First-principles data

| compound | symmetry | observed | theory | formation energy from the elements [eV/atom] |
|---|---|---|---|---|
| Mg<sub>4</sub>FeO<sub>5</sub> | C2/m | - | r2SCAN+U | -2.72 |
| CuSc<sub>5</sub>Se<sub>4</sub> | I4/m | - | r²SCAN | -1.50 |
| AgZn<sub>2</sub>AlSe<sub>4</sub> | I-42m | - | r²SCAN | -0.79 |
| Na4SnO4 | P-1 | - | r2SCANh | -1.70 |
| La<sub>2</sub>InSi<sub>2</sub> | Pbam | - | r2SCAN+rVV10 | -0.78 |
| Mn2TiS4 | Cm | - | r²SCAN | -1.24 |
| Dy<sub>3</sub>Al<sub>4</sub> | P-4m2 | - | r²SCAN | -0.32 |
| KCaV<sub>2</sub>F<sub>9</sub> | C222<sub>1</sub> | - | r2SCAN+U | -3.44 |
| HfTaC<sub>2</sub> | R-3m | - | r2SCAN+rVV10 | -0.97 |
| Nb<sub>3</sub>TeI<sub>7</sub> | R3m | - | r2SCAN+rVV10 | -0.67 |
| cadmium arsenate (Cd<sub>3</sub>(AsO<sub>4</sub>)<sub>2</sub>) | P2<sub>1</sub>/c | Cd3(AsO4)2 (phase not stated): formation enthalpy -1934.3 kJ/mol (298.15 K) | r2SCAN+rVV10 | -1.47 |
| strontium orthoborate (Sr<sub>3</sub>(BO<sub>3</sub>)<sub>2</sub>) | R-3c | - | r²SCAN | -3.10 |
| Ti2Ge | P-62m | - | rev-vdW-DF2 | -0.63 |
| SrB<sub>2</sub>S<sub>4</sub> | P2<sub>1</sub>/c | - | r²SCAN | -1.10 |
| MgMo<sub>2</sub>O<sub>4</sub> | Fd-3m | - | r2SCAN+U+rVV10 | -2.26 |
| Sc<sub>2</sub>SbO | Pmmn | - | r²SCAN | -2.17 |